Calculated properties

Calculations on the reaction InMe3 → InMe2* + Me* (InMe3 = trimethylindium) at a full inhibitor layer of butanethiol (bound by BuSH → C4H9S* + ½ H2; 5.6 per nm²), less one molecule per cell, on bare (100) face of TiN (1.78 nm² cell, gas at 10 Pa) with transition-state theory on optB88-vdW//r²SCAN+rVV10 (remark: not checked against measurements; from a constrained structure, not a true saddle; its electronic state is in doubt; other bonds change too; the inhibitors move aside, over an unknown barrier; the product can fall back, so it assumes a further step that takes 1 s; the reference layer relaxed to a lower form; the top may be a constrained point on the way into the layer; with estimated vibrations) yield a base-10 logarithm of the per-site net rate in s⁻¹ at 150 °C, assuming no competing reactions of -16.6, a base-10 logarithm of the per-site net rate in s⁻¹ at 250 °C, assuming no competing reactions of -16.1 and a base-10 logarithm of the per-site net rate in s⁻¹ at 350 °C, assuming no competing reactions of -15.8.
Calculations on tricarbonyl(trimethylenemethane)ruthenium adsorbed on a full inhibitor layer of butanethiol (bound by BuSH → C4H9S* + H*; 0.8 per nm²) on bare amorphous HfO2 surface (1.19 nm² cell, gas at 10 Pa) with transition-state theory on rev-vdW-DF2//r²SCAN+rVV10 (remark: not checked against measurements; one patch of a glass that a learned potential made; with estimated vibrations) yield a log10(equilibrium coverage) of the molecularly adsorbed species at 250 °C, as a fraction of sites and with reactions neglected of -4.4.
With ωB97M-V//r²SCAN+rVV10, we obtain for the reaction O-H* + Mo(MeCp)(CO)2(NO) → O-Mo(CO)2(NO)* + MeCpH (Mo(MeCp)(CO)2(NO) = dicarbonyl(methylcyclopentadienyl)(nitrosyl)molybdenum) at a full inhibitor layer of bis(dimethylamino)dimethylsilane (bound by SiMe2(NMe2)2 + H* → SiC4H12N* + C2H7N; 2.1 per nm²), less one molecule per cell, on amorphous SiO2 with 4.1 OH per nm² (1.45 nm² cell) (remark: not checked against measurements; a higher saddle may lie on the way; an unconfirmed saddle; one patch of a glass that a learned potential made; the reference layer relaxed to a lower form; the slab has a lower form) an apparent activation energy relative to the separated reactants of 1.03 eV, an ETS − EIS, with the adsorbed state as initial state (IS) of 1.91 eV and a ΔETS, inhibited minus uninhibited surface, each at its best site of 0.29 eV.
With r²SCAN+rVV10, we obtain for the reaction Co(CO)3(NO) → Co(CO)3* + NO* on bare (0001) face of ruthenium (1.01 nm² cell) (remark: not checked against measurements) an E(adsorbed products) − E(separated reactants) of -4.30 eV.